Computed values

formula & space group & case & theory & remark & result \\
\hline
α-Al2O3 & - & substitutional C on the O site complexed with substitutional Y on the Al site, charge +1, spin 1/2, about C1 symmetry, nucleus: Al with 5 O at 1.84 to 1.99 Å and 1 C at 1.98 Å, 1.98 Å from the atom with the most spin & HSE06 & a lower, rearranged state exists & quadrupole coupling eQVzz/h of ²⁷Al -10.5 MHz; field-gradient asymmetry η 0.53; net spin on the atom (in its Voronoi cell) 0.000 electrons; net s spin on the atom (in its PAW sphere) -0.004 electrons; net p spin on the atom (in its PAW sphere) -0.004 electrons; net d spin on the atom (in its PAW sphere) 0.002 electrons \\
Ir & Fm-3m, no. 225 & cleavage fracture on (210) planes, stepped cut, 4.71 Å × 7.19 Å cell with a cell angle of 77° & r2SCAN+rVV10 on r2SCAN geometries & not checked against measurements & relaxed work of separation (both faces together, for the lowest structure found in r2SCAN) 7.43 J/m² \\
C vacancy near the interface of a SiO2 layer on 4H-SiC(1-100) & - & 4H-SiC side of interface 1, depth 2.0 Å, site with 4 Si neighbors & HSE06 & one site in one model; the defect moves or rebonds away from this site; this method missed its lab check & effective correlation energy U (charge 0) 0.91 eV \\
H interstitial near the interface of pseudomorphic In0.5Ga0.5P with GaAs(001) & - & 0.4 Å into the GaAs layer from interface 1, coordination 1 P (q = +1) and 1 Ga (q = -1) & TASK & one site in one model; shallow levels aren't counted; its depth differs with its charge & stable charge with the Fermi level at the VBM of GaAs 1 e; stable charge with the Fermi level at the CBM of GaAs -1 e \\
B/P co-doped amorphous silica (3 B and 2 P per 14 Si, Si28B6P4O75 supercell) & - & reaction Si-O + HCl → Si-Cl + H-O of one molecule with one Si-O bond, single reaction site picked for a low TS: breaking bond 1.61 Å, first shell of attacked Si 4 O, first shell of leaving O 2 Si, angle at leaving atom 140° & r2SCAN on r2SCAN+rVV10 geometries & barely checked against measurements; the glass is a bond-switching model; probably about 0.2 eV too low, to judge by coupled cluster on molecules; the highest of 2 saddles; the attacked bond doesn't fully break & transition-state energy (relative to the free gas and the empty glass) 1.29 eV; activation barrier (from the molecule's lowest state beside the bond) 0.99 eV \\
single Hf atom on freestanding monolayer 1H-WSe2 with an O_Se substitutional defect in the upper face & - & - & RPBE on r2SCAN+rVV10 geometries & the same calculation in r2SCAN+rVV10 missed its lab check; a lower state that displaces an atom of the sheet isn't counted & binding energy (at its deepest site, against the free atom, positive if bound) 2.67 eV; energy relative to an adatom on the pristine sheet (at its deepest site) -1.69 eV \\
magnesium- and tungsten-codoped wurtzite AlN, with 6.25% and 2.08% of cation sites occupied, respectively & - & stress-free, single Al44Mg3WN48 special quasirandom structure, lowest-barrier path found without constraints for polarization reversal in 48 formula units & r2SCAN & not checked against measurements & switching barrier 73.4 meV per formula unit \\
amorphous In-Ga-Zn oxide (In:Ga:Zn = 10:1:1) & - & O atom (bonded to 1 In, 1 Ga and 1 Zn; 1.82 Å from the defect) at an O vacancy (charge +2; the missing O was bonded to 3 In and 1 Ga; nearest metals Ga at 2.0 Å, In at 2.3 Å, In at 2.4 Å, In at 2.9 Å and In at 3.5 Å) & r2SCAN & such values missed their lab check; a learned potential made the glass; includes a lasting rearrangement of the glass & quadrupole coupling C_Q of ¹⁷O 4.16 MHz; field-gradient asymmetry η 0.19 \\
amorphous oxide with a metal composition of In:Ga:Zn = 1:4:1 & - & O atom (bonded to 1 In, 1 Ga and 2 Zn; 3.90 Å from the defect) at an O vacancy (charge 0; the missing O was bonded to 1 In, 1 Ga and 1 Zn; nearest metals Ga at 1.5 Å, In at 1.8 Å, Zn at 2.5 Å, Ga at 3.3 Å and Ga at 3.5 Å) & LAK on r2SCAN geometries & such values missed their lab check; a learned potential made the glass & quadrupole coupling C_Q of ¹⁷O -2.39 MHz \\
bare (111) face of Cu2O & - & surface Cu atom (bonded to 2 O; 0.9 Å below the adsorbate-free surface's top heavy atom; one of 2 alike) beside reacted trisilylamine (split into H8NSi3 (on Cu and O) and H (on Cu)), coverage 0.81 × 10¹⁴ cm⁻² & HSE06 ΔSCF on r2SCAN+rVV10 geometries & its lab check passed, but had no case like this; another termination may be more stable; the surface is metastable, as it has a lower form; its calibration, in a metal, may not carry over; other products may be lower; less sure for a transition metal in a compound & core-level Cu 2p3/2 binding energy (from the vacuum level of the adsorbate-free surface, calibrated to one measured line) 937.72 eV \\
amorphous oxide with a metal composition of In:Ga:Zn = 4:1:1 & - & O atom (bonded to 2 In and 1 Ga; 3.68 Å from the defect) at an O vacancy holding one H (charge -1; as H on metal; the missing O was bonded to 2 In, 1 Ga and 1 Zn; nearest metals Zn at 2.0 Å, In at 2.2 Å, In at 2.3 Å, Ga at 2.5 Å and Ga at 3.3 Å) & HSE06 on r2SCAN geometries & such values missed their lab check; a learned potential made the glass; it may ionize in a larger cell; metals trap two of the electrons, and in HSE06 such forms are almost never as stable as charge +1 & quadrupole coupling C_Q of ¹⁷O 4.72 MHz \\
the reactant complex of the gas-phase reaction Mo(MeCp)(CO)2(NO) + SiH(OSiH3)3 → MoH(CO)2(NO) + Si(OSiH3)3(cyclo[C(CH3)CHCHCHCH]) & - & singlet; second reactant: a molecular model of a hydride; surface modeled: silica & ωB97X-D3(BJ) & - & Mo-C distance (bond that the reaction breaks) 2.34 Å; Mo-C Mayer bond order (bond that the reaction breaks) 1.81; Si-H distance (bond that the reaction breaks) 1.47 Å; Si-H Mayer bond order (bond that the reaction breaks) 0.98; Mo-H distance (bond that the reaction forms) 4.01 Å; Mo-H Mayer bond order (bond that the reaction forms) 0.00 \\
reaction in which H2SO5 in water oxidizes the silicon–germanium bond of the SiGe model cluster SiH3-GeH3 & - & 3 extra explicit H2O, preassociated etchant at 1 mol/L, concerted oxidation & ωB97M-V/SMD//B3LYP-D4 & this method missed its lab check & Gibbs energy of the reactant complex relative to the separated reactants (25 °C) 28.1 kJ/mol; Gibbs energy of the transition state relative to the separated reactants (Si-O forms, Ge-O forms, Si-Ge breaks, O-O breaks and 2 H transfers, 25 °C) 133.7 kJ/mol; Gibbs energy of the product complex relative to the separated reactants (25 °C) -422.7 kJ/mol \\
α-quartz SiO2 & P3221, no. 154 & substitutional B on the Si site complexed with substitutional Ge on the Si site, spin-polarized, total moment 1 μB at charge state -2 and 0 μB at charge state -3, not the lowest-energy structure but a metastable one at charge state -2 & HSE06 & it has rearranged away from the named sites; one charge is never the lowest (negative U); the pair isn't bound at some charges; an unsure charge correction; such energies were too low in their lab check & vertical emission energy if radiative (electron capture at charge -2) 1.09 eV; vertical photoionization energy (electron release from charge -3) 3.94 eV; vertical emission energy if radiative (hole capture at charge -3) 3.88 eV; vertical photoionization energy (hole release from charge -2) 6.73 eV \\
adsorbed Ta monomer at a type-B step (triangular microfacet) on Hf(0001) & - & - & PBEsol & the same calculation in r2SCAN+rVV10 missed its lab check on metal adatoms; the adatom is metastable, as it's lower once it enters or rearranges the surface & adsorption energy at the step's foot, from the free atom (negative if bound) -7.720 eV \\
zincblende GaAs & - & substitutional B on the Ga site complexed with a vacant As site, charge 0, spin 1/2, about Cs symmetry, nucleus: Ga with 4 As at 2.44 to 2.49 Å, 3.9 Å from the atom with the most spin, mean of 2 alike & HSE06 & this charge is never the stable one; the isotropic part lacks core polarization & isotropic ⁶⁹Ga hyperfine coupling a 57.6 MHz; axial ⁶⁹Ga hyperfine coupling b (A∥ = a + 2b) 1.45 MHz \\
interstitial V in amorphous Ti35Al15N50 & - & seeded in the largest open-volume sites and relaxed, site-averaged & r2SCAN & a learned potential made the glass & Bader charge of V (at rest) 1.37 e; Bader volume of V (at rest) 10.1 Å³; magnetic moment of V (at rest) 1.50 μB; distance from V to its nearest atom (at rest) 2.01 Å \\
MgAl2O4 spinel & Fd-3m & interstitial Ag & HSE06 & - & distance from the Ag atom to its nearest neighbour, O (charge +3) 2.06 Å; distance from the Ag atom to its nearest neighbour, O (charge +2) 1.98 Å; distance from the Ag atom to its nearest neighbour, O (charge +1) 2.00 Å; distance from the Ag atom to its nearest neighbour, O (charge -1) 2.16 Å \\
Mo2C & Pbcn & O migration by the interstitial mechanism, in the fastest direction, along [001], under 1 bar of O2, as if the solution stayed dilute and no compound formed & r2SCAN + harmonic transition-state theory & not checked against measurements; the lowest interstitial has a host atom off its site, which may take a high barrier to reach; in the undisturbed crystal it would dissolve less, bind to vacancies more strongly and perhaps move faster; reaching this path from the most stable site may cost more; beyond the dilute limit, so only a formal value & log10 of the permeability in atoms/(m s) (100 °C) 11.9; log10 of the permeability in atoms/(m s) (400 °C) 14.2 \\
gaseous ScCl3(thf) & - & name: trichloro(tetrahydrofuran)scandium & binary-encounter-Bethe (BEB) theory on G0W0 levels//ωB97X-D3(BJ) & not checked against measurements & electron-impact ionization rate coefficient (Maxwellian electrons, kT = 2 eV) 4.9e-16 m³/s; electron-impact ionization rate coefficient (Maxwellian electrons, kT = 3 eV) 4.7e-15 m³/s; electron-impact ionization rate coefficient (Maxwellian electrons, kT = 5 eV) 3.3e-14 m³/s; electron-impact ionization rate coefficient (Maxwellian electrons, kT = 10 eV) 1.8e-13 m³/s \\
α-MoO3 & Pnma, no. 62 & W at an interstitial site, Δμi = 0 for all elements, relative to the elemental phases & r2SCAN+rVV10 with HSE06 band edges & a lower state may be missing; an unsure finite-size correction; not checked against measurements & formation energy with Fermi level in mid gap -4.21 eV; most stable charge with Fermi level in mid gap 5 e \\
dissociation of adsorbed Al(N(CH3)2)F2 into adsorbed AlF2 and adsorbed N(CH3)2 on Al/Ru-terminated RuAl(110) & - & - & harmonic transition-state theory on optB88-vdW//rev-vdW-DF2 & the same calculation in rev-vdW-DF2 missed its lab check on barriers & log10 of the forward rate constant in s⁻¹ (200 °C) 6.2; log10 of the forward rate constant in s⁻¹ (300 °C) 7.3; log10 of the forward rate constant in s⁻¹ (400 °C) 8.1; log10 of the backward rate constant in s⁻¹ (300 °C, per site at unit coverages) 11.1; log10 of the reaction probability per collision from the gas (300 °C) 0.0 \\
amorphous HfO2 with 6.7 OH per nm² & - & band of the bend of OH bonded to two Hf (the 2nd highest in wavenumber of 4 such; one mode per cell) at the reacting site before the step O-H* + HfCl4 → O-HfCl3* + HCl, 1.2 nm² cell & rev-vdW-DF2 & not checked against measurements; one small patch, and a learned potential made the glass & infrared intensity (per cell, field normal to the surface) 17 km/mol \\
a Ge dangling bond (backed by two Si and one Ge) near the interface of SiO2 on relaxed Si0.75Ge0.25(001) & - & 1.4 Å into the Si0.75Ge0.25 from interface 1, total charge 0, reaction: Ge• + H2O → Ge-OH + H & LC-ωPBE & one path at one site in one model; the bonds that change differ from those named; the released atom ends up bonded, not free; more than one step, with one saddle converged; not checked against measurements & forward barrier 1.91 eV \\